gaseous BO2, name: boron dioxide by binary-encounter-Bethe (BEB) theory on Hartree-Fock orbitals with an ωB97M-V threshold (remark: not checked against measurements) => peak total electron-impact ionisation cross-section 3.72 Å², electron impact energy at maximum σ<sub>ion</sub> 102 eV
N<sub>2</sub>H<sub>4</sub>/Mo(110) with 1.7 preadsorbed C6H5C2H5 per nm², 1.75 nm² cell, PhEt: ethylbenzene by r²SCAN+rVV10//rev-vdW-DF2 (remark: the same calculation in rev-vdW-DF2 missed its lab check on clean surfaces; the search may have missed a lower arrangement of the layer) => adsorbate binding energy (negative = attractive) -1.37 eV